First-principles data

r2SCAN meta-GGA predicts that a SrPdAuSn2(100) slab (P4/nmm) (9.3 Å film) has a surface energy of 0.77 J/m2.

HSE06 hybrid DFT gives the (010) surface of VGaO3 (Cmcm) (6.0 Å film) (remark: not the ground state) a surface energy of 0.63 J/m2.

r2SCAN+SOC predicts that a V2AuS4(110) slab (Imm2) (6.1 Å film) (remark: doubtful: it includes the strain energy of another functional's geometry) has a surface energy of 0.97 J/m2.

HSE06 hybrid DFT predicts that a CaMgS2(001) slab (Cmcm) (13.7 Å film) has a surface energy of 0.30 J/m2.

MACE-MPA-0 (machine-learned potential) gives a TaNbWMo(110) slab (P4mm) (9.0 Å film) a surface energy of 2.74 J/m2.

PET-OMat-S (machine-learned potential) gives a MnFe2Ni(100) slab (I4/mmm) (5.2 Å film) a surface energy of 2.57 J/m2.

r2SCAN+rVV10 predicts that the (001) surface of Ag4Cu (C2/c) (9.2 Å film) (remark: doubtful: it includes the strain energy of another functional's geometry) has a surface energy of 1.22 J/m2.

MACE-MPA-0 (machine-learned potential) gives a CoNiCu(110) slab (P4mm) (5.2 Å film) a surface energy of 2.02 J/m2.

PET-OMAD-S (machine-learned potential) gives the (110) surface of Ta3W4Mo (P4/mmm) (4.5 Å film) a surface energy of 3.08 J/m2.

r2SCAN meta-GGA predicts that an In5N2P2Sb(100) slab (I-4m2) (3.9 Å film) (remark: doubtful: it includes the strain energy of another functional's geometry) has a surface energy of 0.47 J/m2.

HISS predicts that a Sr3SSe2(11-20) slab (P-3m1) (4.3 Å film) (remark: doubtful: it includes the strain energy of another functional's geometry) has a surface energy of 0.69 J/m2.

r2SCAN+D3(BJ) gives the (001) surface of Ba2AuO4 (I4/mmm) (19.3 Å film) (remark: doubtful: it includes the strain energy of another functional's geometry) a surface energy of 0.71 J/m2.

r2SCAN meta-GGA predicts that the (100) surface of Zr4N3 (I4/mmm) (9.1 Å film) has a surface energy of 1.60 J/m2.

DFT (PBEsol) predicts that a CaAu2GaAl(100) slab (I-4m2) (8.3 Å film) has a surface energy of 1.07 J/m2.

AM05 predicts that a Cu4Zn5(110) slab (I4/mmm) (11.2 Å film) has a surface energy of 1.81 J/m2.

DFT (PBEsol) gives the (11-20) surface of Pb3Sn2Se4Te (R3m) (8.6 Å film) a surface energy of 0.32 J/m2.

r2SCAN+rVV10 gives a MnB(001) slab (Cmcm) (13.2 Å film) a surface energy of 3.23 J/m2.

DFT-LDA gives the (010) surface of Sc3TeSe (P21/m) (7.8 Å film) (remark: doubtful: it includes the strain energy of another functional's geometry) a surface energy of 1.31 J/m2.

vdW-DF2 predicts that a PbCl2-type EuCl2(010) slab (8.8 Å film) (remark: doubtful: it includes the strain energy of another functional's geometry) has a surface energy of 0.25 J/m2.

PET-OMat-S (machine-learned potential) predicts that a CoGe2(100) slab (C2/m) (10.8 Å film) has a surface energy of 1.01 J/m2.

HISS predicts that the (001) surface of CaGeO3 perovskite (Pnma) (5.3 Å film) (remark: doubtful: it includes the strain energy of another functional's geometry) has a surface energy of 0.97 J/m2.

HSE06 hybrid DFT gives a Pt3Ga(101) slab (I4/mcm) (4.5 Å film) (remark: doubtful: it includes the strain energy of another functional's geometry) a surface energy of 1.70 J/m2.

r2SCAN meta-GGA gives the (110) surface of VRu2Zn (Fm-3m) (6.3 Å film) a surface energy of 2.42 J/m2.

Stillinger-Weber (force field) predicts that a CdZn4S2Te3(010) slab (Cm) (8.3 Å film) has a surface energy of 0.80 J/m2.

DFT-LDA predicts that a LaIr2Ge2(100) slab (P4/nmm) (8.5 Å film) (remark: doubtful: it includes the strain energy of another functional's geometry) has a surface energy of 1.56 J/m2.

DFT-LDA gives the (11-20) surface of MgCd4Se2Te3 (R3m) (4.5 Å film) a surface energy of 0.38 J/m2.

PET-MAD-S 1.6 (machine-learned potential) predicts that a Ti6CSb2(111) slab (Fm-3m) (14.3 Å film) has a surface energy of 1.35 J/m2.

PET-OMat-S (machine-learned potential) predicts that a LaIn3Bi2(001) slab (C2/c) (9.2 Å film) has a surface energy of 0.26 J/m2.

DFT-LDA gives the (110) surface of YAgCuIn (F-43m) (7.1 Å film) (remark: doubtful: it includes the strain energy of another functional's geometry) a surface energy of 1.36 J/m2.

r2SCAN+SOC predicts that the (100) surface of Pb2SSe (P4/nmm) (13.0 Å film) has a surface energy of 0.23 J/m2.

r2SCAN meta-GGA gives a RuPdGa2(110) slab (P4/mmm) (4.3 Å film) a surface energy of 1.59 J/m2.

r2SCAN+D3(BJ)+SOC predicts that a W3Mo2Ge2Si8(001) slab (C2/m) (11.4 Å film) has a surface energy of 2.79 J/m2.